According to r2SCAN-D4//ωB97X-D3(BJ), the gas-phase ion-pair formation e⁻ + ZrCl2(NMe2)2 → ZrCl2(NMe2)⁺ + NMe2⁻ + e⁻ (remark: not checked against measurements) has a thermodynamic energy threshold E_thr at 0 K of 9.97 eV.
According to LAK on r2SCAN geometries, an H atom (neighbours Zn at 2.03 Å (which has 4 O), Zn at 2.06 Å (4 O); nearest O at 2.22 and 2.51 Å) with the most spin in its sphere at interstitial H (charge 0; as H on metal; nearest metals Zn at 2.0 Å, Zn at 2.1 Å, Ga at 2.8 Å, Zn at 2.9 Å and Ga at 3.0 Å) in non-crystalline In–Ga–Zn oxide with [In]:[Ga]:[Zn] = 2:2:1 (remark: a learned potential made the glass; this form is never the stable one in HSE06) has a s-like net spin within the atom's PAW radius of 0.308 electrons.
At the r2SCAN level, GaN (P6₃mc, no. 186) (wurtzite phase, tensile loading in the [21̄1̄0] direction under 8 GPa constant confining pressure, remaining stresses relaxed, stress and strain measured from the hydrostatically compressed state) shows a lateral strain normal to both the tensile axis and [0001] at 1% elongation of -0.4 %, a lateral strain normal to both the tensile axis and [0001] at 2.5% elongation of -0.9 %, a lateral strain normal to both the tensile axis and [0001] at 5% elongation of -1.9 %, a lateral strain normal to both the tensile axis and [0001] at 7.5% elongation of -2.9 %, a lateral strain normal to both the tensile axis and [0001] at 10% elongation of -4.0 % and a lateral strain normal to both the tensile axis and [0001] at 12.5% elongation of -5.0 %.
According to harmonic transition-state theory on r2SCAN+rVV10//rev-vdW-DF2, the reaction Pt(CH₃)(CO)₂* → Pt(CH₃)(CO)* + CO* on Si-terminated PtSi(011) (axes b < a < c) (remark: the same calculation in rev-vdW-DF2 missed its lab check on barriers; a pose with a barely broken bond is lower) has a log10(k_rev/s⁻¹) at 300 °C, per site at unit coverages of 8.1.
At the HSE06 level, a V_Zn-Mg_Zn pair in ZnO (charge 0, spin 1, about C1 symmetry, nucleus: Zn with 4 O at 1.94 to 2.01 Å, 5.31 Å from the atom with the most spin) shows a ⁶⁷Zn electric quadrupole coupling e²qQ/h of 17.3 MHz, an asymmetry parameter of the electric-field-gradient (EFG) tensor of 0.44, a Voronoi spin population of the atom of 0.004 electrons, a spin-up minus spin-down s occupation in the atom's PAW sphere of -0.004 electrons, a net p-electron spin within the atom's projector augmented-wave sphere of -0.006 electrons and an integrated d spin density inside the atomic PAW sphere of 0.015 electrons.
At the CCSD(T)//ωB97X-D3(BJ) level, the gas-phase ion-pair formation e⁻ + SiBrI2 → SiI2⁺ + Br⁻ + e⁻ (remark: not checked against measurements) shows a thermodynamic energy threshold E_thr at 0 K of 7.62 eV.
According to rev-vdW-DF2, splitting of chemisorbed CH₃CHC into adsorbed CH₂CHC and a hydrogen adatom on Si-terminated TaSi₂(101̄2) (remark: this method missed its lab check) has an energy barrier for the surface reaction from the adsorbed initial state of 1.00 eV.
According to ωB97M-V//ωB97X-D3(BJ), the gas-phase dissociative electron attachment e⁻ + BCl2(dmae) → BCl(dmae)⁻ (as loosely held pieces) + Cl (dmae: 2-dimethylaminoethoxo) (remark: not checked against measurements) has a thermodynamic energy threshold E_thr at 0 K of 4.38 eV.
According to r2SCAN with semicore states, an O atom (bonded to 1 In and 3 Zn at 1.96 to 2.34 Å) in amorphous In-Zn-O with In:Zn = 1:3 (defect-free quenched configuration #4) (remark: such values missed their lab check; a learned potential made the glass) has a ¹⁷O C_Q of 3.04 MHz.
According to ωB97X-D3(BJ), gaseous Sn(iPr)(NMe2)3 (name: tris(dimethylamido)(isopropyl)tin) has a Sn Hirshfeld charge of 0.61 e, a Hirshfeld partial charge of the i-Pr group of -0.06 e and a charge per NMe2 ligand (Hirshfeld) of -0.18 e.
At the rev-vdW-DF2 on r2SCAN+rVV10 geometries level, one H2O molecule in bond-switch-generated a-SiO₂ of normal density (remark: not checked against measurements; the glass is a bond-switching model) shows an E(host + gas) − E(host) − E(free gas) at the most stable site (median of 5 cells) of -0.48 eV.
At the DD-RSH-CAM level, the point defect P_C in B₄C (Cm, no. 8) (2a site, CN = 6 (B), d_avg = 1.74 Å) (remark: a charge may not be stable; this method missed its lab check) shows a lowest value of q among the stable charge states of -3 e.
At the LDA level, wurtzite AlN:Sc with 25% cation substitution and Sc columns running along the c axis (no applied stress, Al₃₆Sc₁₂N₄₈ supercell, polarity inversion in 48 f.u. via the lowest-energy unconstrained route found) (remark: not checked against measurements) shows a ferroelectric switching barrier of 75.7 meV per formula unit.
At the r2SCAN-D4//ωB97X-D3(BJ) level, gaseous MoCpMe2⁻ (triplet, anion of: (cyclopentadienyl)dimethylmolybdenum) (remark: the singlet is spin-contaminated, so the true gap may differ much; a ground state's spin is unsure) shows a singlet–triplet splitting ΔE_ST (singlet minus triplet, no ZPE) of 0.18 eV.
According to scalar-relativistic Hartree-Fock, an isolated pair of neutral P and Os atoms (lowest electronic state found, classical scattering by the repulsive part of the potential, by centre-of-mass energy) (remark: not checked against measurements) has an elastic momentum-transfer cross section Q_m at 100 eV of 4.01 Å², an elastic momentum-transfer cross section Q_m at 300 eV of 2.50 Å², an elastic momentum-transfer cross section Q_m at 1000 eV of 1.32 Å² and an elastic momentum-transfer cross section Q_m at 3000 eV of 0.674 Å².
According to r2SCAN on r2SCAN+rVV10 geometries, a surface Al atom (bonded to 3 N, and to F of the adsorbate; 0.1 Å above the adsorbate-free surface's top heavy atom; one of 2 alike) beside reacted NF3 (split into N (on N) and 3 × F (on Al)) on pristine AlN(101̄0) (at a coverage of 1.08/nm²) (remark: other products may be lower) has a Q_Bader of Al (ground state) of 2.44 e and a Q_Bader of Al (final state, incl. core-hole charge) of 2.79 e.
At the r2SCAN+rVV10 level, a Pca2_1 Hf₀.₅Zr₀.₅O₂ (010) slab in vacuum (2 cation layers) (polar axis c, Hf and Zr in alternate planes, in-plane lattice relaxed, with areas as cut, bare) (remark: not checked against measurements; the film left that phase as it relaxed, and what it became depends on the search) shows a slab energy in excess of the bulk crystal divided by the total area of both surfaces of 1.926 J/m², an energy measured from that of the bulk P21/c monoclinic structure of 1635.1 meV per cation and a magnitude of the vacuum potential step across the slab of 0.00 eV.
At the B2GP-PLYP-D3(BJ)//ωB97X-D3(BJ) level, gaseous Mo(O2CH)2 (name: bis(formato)molybdenum) (remark: not checked against measurements; a ground state's spin is unsure) shows an adiabatic EA (anion rearranges during geometry optimization) of 0.66 eV and a VDE of the rearranged anion of 2.67 eV.
At the r2SCAN+rVV10 level, a supported Au_6 cluster on bare GaAs(110) (prior to any reaction with the substrate) (remark: this method missed its lab check; the flat form isn't level) shows an energy of the heaped or upright form less the flat-lying form of 0.25 eV.
At the CCSD(T)//ωB97X-D3(BJ) level, electron attachment to an isolated Si(GeH₃)F₃ molecule with dissociation into neutral SiF₃ and the GeH₃⁻ anion (remark: not checked against measurements) shows a thermodynamic energy threshold E_thr at 0 K of 1.81 eV.
According to optB88-vdW//rev-vdW-DF2, surface decomposition of COOH* to CO₂* + H* on the Al termination of θ-CuAl₂(001) (remark: the same calculation in rev-vdW-DF2 missed its lab check) has an energy barrier for the surface reaction from the adsorbed initial state of 0.83 eV.
According to r2SCAN+rVV10, a free-standing (01-11) film of 6 cation layers cut from hexagonal (P-3m1) La2O3 (3.9 × 3.9 × 6.1 Å cell setting, 2×1 lateral supercell, uptake of 1 NH₃ per 55 Å² of each surface) (remark: not checked against measurements) has an average M–NH₂ bond length for surface NH₂ coordinated to 2 cations of 2.58 Å, an average Bader charge of surface NH₂ bonded to 2 cations of -0.73 e, an average bond length of 3-fold coordinated surface O of 2.33 Å, an average Bader charge of 3-fold coordinated surface O of -1.36 e, an average bond length of 4-fold coordinated surface O of 2.45 Å and an average Bader charge of 4-fold coordinated surface O of -1.38 e.
At the ωB97M-V/C-PCM//B3LYP-D4 level, the wet-etch step in which aqueous OH⁻ breaks the Sn-O bond of the SnO₂ cluster model Sn(OH)₃-OSn(OH)₃ (hydrolytic pathway, 1 M etchant, 2 added explicit waters) (remark: this method missed its lab check; includes the metal's uptake of water; the metal may hold too few waters; forms with a further bridge, which can be much lower, were left out) shows a Gibbs free energy of association of the separated reactants into the reactant complex at 25 °C of -165.1 kJ/mol, a Gibbs energy of the activated complex for tin–oxygen bond rupture minus that of the isolated reactants at 25 °C of -115.4 kJ/mol and a ΔG_PC relative to isolated reactants (T = 25 °C) of -122.0 kJ/mol.
At the harmonic transition-state theory on RPBE//rev-vdW-DF2 level, the reaction SiH2I2* → SiH2I* + I* on Si-terminated hexagonal MoSi2(10-11) (remark: the surface itself rearranges; the reactant is unbound in this method, so this means little) shows a decadic logarithm of the forward rate coefficient in s⁻¹ at 200 °C of 5.9, a decadic logarithm of the forward rate coefficient in s⁻¹ at 300 °C of 7.0 and a decadic logarithm of the forward rate coefficient in s⁻¹ at 400 °C of 7.8.